DFT results

amorphous In-Zn mixed oxide with a molar In-to-Zn ratio of 1:1, hydroxyl's O at interstitial H (charge +1) / LAK with a full core hole on r²SCAN geometries (remark: such values missed their lab check; a learned potential made the glass; some sites aren't minima in HSE06; most sites include a lasting rearrangement of the glass) / average shift in the center of gravity of the O K-edge absorption spectrum relative to the same atom without the defect (15 sites): 1.07 eV / defect-induced shift of the O K-edge XAS centroid for the same atom (lowest of 15 sites): 0.74 eV / shift in the centre of gravity of the O K-edge absorption with respect to the same atom in the absence of the defect, maximum across 15 sites: 1.67 eV / 1σ width of the distribution of O K-edge absorption centroid shifts over 15 sites: 0.27 eV / change in centroid energy of an atom's O K-edge absorption on introducing the defect, averaged over the 5 sites with a first coordination shell of 2 In and 1 Zn: 1.12 eV / shift of the centroid of the O K-edge absorption (relative to the same atom without the defect, mean over the 4 sites where it's bonded to 3 In): 1.12 eV
a-InGaZnO (In:Ga:Zn = 5:1:3), O atom (of those within 4 Å) whose 1s level changes most at an O vacancy (charge +2) / LAK with a full core hole on r²SCAN geometries (remark: such values missed their lab check; a learned potential made the glass; some sites aren't minima in HSE06; some sites include a lasting rearrangement of the glass) / average shift in the center of gravity of the O K-edge absorption spectrum relative to the same atom without the defect (16 sites): 0.02 eV / defect-induced shift of the O K-edge XAS centroid for the same atom (lowest of 16 sites): -0.38 eV / shift in the centre of gravity of the O K-edge absorption with respect to the same atom in the absence of the defect, maximum across 16 sites: 0.59 eV / 1σ width of the distribution of O K-edge absorption centroid shifts over 16 sites: 0.27 eV / change in centroid energy of an atom's O K-edge absorption on introducing the defect, averaged over the 3 sites with a first coordination shell of 2 In and 2 Zn: 0.15 eV / change in centroid energy of an atom's O K-edge absorption on introducing the defect, averaged over the 4 sites with a first coordination shell of 3 In and 1 Zn: -0.16 eV
a-InGaZnO (In:Ga:Zn = 3:1:1), O atom (of those within 4 Å) whose 1s level changes most at an O vacancy (charge 0) / r²SCAN with a full core hole (remark: such values missed their lab check; a learned potential made the glass; some sites may ionize in a larger cell; some sites include a lasting rearrangement of the glass) / average shift in the center of gravity of the O K-edge absorption spectrum relative to the same atom without the defect (16 sites): -0.08 eV / defect-induced shift of the O K-edge XAS centroid for the same atom (lowest of 16 sites): -0.64 eV / shift in the centre of gravity of the O K-edge absorption with respect to the same atom in the absence of the defect, maximum across 16 sites: 0.29 eV / 1σ width of the distribution of O K-edge absorption centroid shifts over 16 sites: 0.25 eV / shift of the centroid of the O K-edge absorption (relative to the same atom without the defect, mean over the 3 sites where it's bonded to 3 In): -0.16 eV / change in centroid energy of an atom's O K-edge absorption on introducing the defect, averaged over the 3 sites with a first coordination shell of 3 In and 1 Ga: -0.31 eV
amorphous InGaZnO4, O atom (of those within 4 Å) whose 1s level changes most at an O vacancy (charge +2) / r²SCAN with a full core hole (remark: such values missed their lab check; a learned potential made the glass; some sites include a lasting rearrangement of the glass) / change in centroid energy of an atom's O K-edge absorption on introducing the defect, averaged over the 6 sites with a first coordination shell of 1 In and 2 Ga: -0.04 eV / shift of the centroid of the O K-edge absorption (relative to the same atom without the defect, mean over the 6 sites where it's bonded to 1 In, 1 Ga and 1 Zn): -0.04 eV / shift of the centroid of the O K-edge absorption (relative to the same atom without the defect, mean over the 9 sites where it's bonded to 1 In, 1 Ga and 2 Zn): -0.15 eV / change in centroid energy of an atom's O K-edge absorption on introducing the defect, averaged over the 3 sites with a first coordination shell of 1 In and 2 Zn: -0.23 eV
a-InGaZnO (In:Ga:Zn = 5:1:6), O atom (of those within 4 Å) whose 1s level changes most at an O vacancy (charge +2) / r²SCAN with a full core hole (remark: such values missed their lab check; a learned potential made the glass; some sites aren't minima in HSE06; some sites include a lasting rearrangement of the glass) / average shift in the center of gravity of the O K-edge absorption spectrum relative to the same atom without the defect (16 sites): -0.08 eV / defect-induced shift of the O K-edge XAS centroid for the same atom (lowest of 16 sites): -0.41 eV / shift in the centre of gravity of the O K-edge absorption with respect to the same atom in the absence of the defect, maximum across 16 sites: 0.20 eV / 1σ width of the distribution of O K-edge absorption centroid shifts over 16 sites: 0.19 eV
amorphous In-Ga-Zn oxide (In:Ga:Zn = 3:1:2), O atom (of those within 4 Å) whose 1s level changes most at an O vacancy (charge 0) / r²SCAN with a full core hole (remark: such values missed their lab check; a learned potential made the glass; some sites may ionize in a larger cell; some sites include a lasting rearrangement of the glass) / average shift in the center of gravity of the O K-edge absorption spectrum relative to the same atom without the defect (14 sites): -0.08 eV / defect-induced shift of the O K-edge XAS centroid for the same atom (lowest of 14 sites): -0.43 eV / shift in the centre of gravity of the O K-edge absorption with respect to the same atom in the absence of the defect, maximum across 14 sites: 0.33 eV / 1σ width of the distribution of O K-edge absorption centroid shifts over 14 sites: 0.23 eV
a-InGaZnO (In:Ga:Zn = 1:1:4), O atom (of those within 4 Å) whose 1s level changes most at an O vacancy (charge 0) / LAK with a full core hole on r²SCAN geometries (remark: such values missed their lab check; a learned potential made the glass; some sites may ionize in a larger cell; some sites include a lasting rearrangement of the glass) / average shift in the center of gravity of the O K-edge absorption spectrum relative to the same atom without the defect (16 sites): -0.11 eV / defect-induced shift of the O K-edge XAS centroid for the same atom (lowest of 16 sites): -0.47 eV / shift in the centre of gravity of the O K-edge absorption with respect to the same atom in the absence of the defect, maximum across 16 sites: 0.21 eV / 1σ width of the distribution of O K-edge absorption centroid shifts over 16 sites: 0.17 eV / change in centroid energy of an atom's O K-edge absorption on introducing the defect, averaged over the 4 sites with a first coordination shell of 1 Ga and 3 Zn: -0.08 eV / shift of the centroid of the O K-edge absorption (relative to the same atom without the defect, mean over the 4 sites where it's bonded to 4 Zn): -0.12 eV
amorphous In-Ga mixed oxide with a molar In-to-Ga ratio of 3:1, hydroxyl's O at interstitial H (charge +1) / r²SCAN with a full core hole (remark: such values missed their lab check; a learned potential made the glass; some sites aren't minima in HSE06; some sites include a lasting rearrangement of the glass) / average shift in the center of gravity of the O K-edge absorption spectrum relative to the same atom without the defect (16 sites): 0.99 eV / defect-induced shift of the O K-edge XAS centroid for the same atom (lowest of 16 sites): 0.69 eV / shift in the centre of gravity of the O K-edge absorption with respect to the same atom in the absence of the defect, maximum across 16 sites: 1.50 eV / 1σ width of the distribution of O K-edge absorption centroid shifts over 16 sites: 0.21 eV / change in centroid energy of an atom's O K-edge absorption on introducing the defect, averaged over the 4 sites with a first coordination shell of 2 In and 1 Ga: 0.96 eV / shift of the centroid of the O K-edge absorption (relative to the same atom without the defect, mean over the 9 sites where it's bonded to 3 In): 1.02 eV
a-InGaZnO (In:Ga:Zn = 10:1:1), O atom (of those within 4 Å) whose 1s level changes most at an O vacancy (charge 0) / r²SCAN with half a core hole (remark: such values missed their lab check; a learned potential made the glass; most sites may ionize in a larger cell; some sites include a lasting rearrangement of the glass) / average shift in the center of gravity of the O K-edge absorption spectrum relative to the same atom without the defect (14 sites): -0.29 eV / defect-induced shift of the O K-edge XAS centroid for the same atom (lowest of 14 sites): -0.74 eV / shift in the centre of gravity of the O K-edge absorption with respect to the same atom in the absence of the defect, maximum across 14 sites: -0.03 eV / 1σ width of the distribution of O K-edge absorption centroid shifts over 14 sites: 0.24 eV / change in centroid energy of an atom's O K-edge absorption on introducing the defect, averaged over the 3 sites with a first coordination shell of 2 In and 1 Ga: -0.17 eV / shift of the centroid of the O K-edge absorption (relative to the same atom without the defect, mean over the 5 sites where it's bonded to 4 In): -0.32 eV
amorphous In2O3, O atom (of those within 4 Å) whose 1s level changes most at an O vacancy (charge +2) / r²SCAN with half a core hole (remark: such values missed their lab check; a learned potential made the glass; some sites aren't minima in HSE06; some sites include a lasting rearrangement of the glass) / average shift in the center of gravity of the O K-edge absorption spectrum relative to the same atom without the defect (16 sites): -0.17 eV / defect-induced shift of the O K-edge XAS centroid for the same atom (lowest of 16 sites): -0.71 eV / shift in the centre of gravity of the O K-edge absorption with respect to the same atom in the absence of the defect, maximum across 16 sites: 0.26 eV / 1σ width of the distribution of O K-edge absorption centroid shifts over 16 sites: 0.29 eV / shift of the centroid of the O K-edge absorption (relative to the same atom without the defect, mean over the 9 sites where it's bonded to 3 In): -0.14 eV / shift of the centroid of the O K-edge absorption (relative to the same atom without the defect, mean over the 7 sites where it's bonded to 4 In): -0.22 eV
a-InGaZnO (In:Ga:Zn = 1:2:1), O atom (of those within 4 Å) whose 1s level changes most at an O vacancy (charge 0) / r²SCAN with half a core hole (remark: such values missed their lab check; a learned potential made the glass; some sites include a lasting rearrangement of the glass) / average shift in the center of gravity of the O K-edge absorption spectrum relative to the same atom without the defect (16 sites): -0.06 eV / defect-induced shift of the O K-edge XAS centroid for the same atom (lowest of 16 sites): -0.44 eV / shift in the centre of gravity of the O K-edge absorption with respect to the same atom in the absence of the defect, maximum across 16 sites: 0.74 eV / 1σ width of the distribution of O K-edge absorption centroid shifts over 16 sites: 0.27 eV / change in centroid energy of an atom's O K-edge absorption on introducing the defect, averaged over the 4 sites with a first coordination shell of 2 Ga and 1 Zn: -0.19 eV / shift of the centroid of the O K-edge absorption (relative to the same atom without the defect, mean over the 4 sites where it's bonded to 1 In, 1 Ga and 1 Zn): 0.20 eV
amorphous In-Ga mixed oxide with a molar In-to-Ga ratio of 1:1, O atom (of those within 4 Å) whose 1s level changes most at an O vacancy (charge +2) / r²SCAN with a full core hole (remark: such values missed their lab check; a learned potential made the glass; some sites include a lasting rearrangement of the glass) / average shift in the center of gravity of the O K-edge absorption spectrum relative to the same atom without the defect (16 sites): -0.01 eV / defect-induced shift of the O K-edge XAS centroid for the same atom (lowest of 16 sites): -0.56 eV / shift in the centre of gravity of the O K-edge absorption with respect to the same atom in the absence of the defect, maximum across 16 sites: 0.61 eV / 1σ width of the distribution of O K-edge absorption centroid shifts over 16 sites: 0.32 eV / change in centroid energy of an atom's O K-edge absorption on introducing the defect, averaged over the 4 sites with a first coordination shell of 2 In and 1 Ga: 0.04 eV / change in centroid energy of an atom's O K-edge absorption on introducing the defect, averaged over the 6 sites with a first coordination shell of 1 In and 2 Ga: 0.10 eV